Computed values

crystal, symmetry, case, method, result
Pt₇Ni₂, P3̄1m, -, HSEsol, density of states within about 0.2 eV of the Fermi level 0.501 states/eV per atom; spin polarisation near the Fermi level -5.12 %; largest spin moment on one atom 1.446 μB
TiAuIn2, P4/mmm, -3.6% uniaxial strain along [001], mTASK, density of states within about 0.2 eV of the Fermi level 0.501 states/eV per atom; mean Fermi velocity 4.690 10⁵ m/s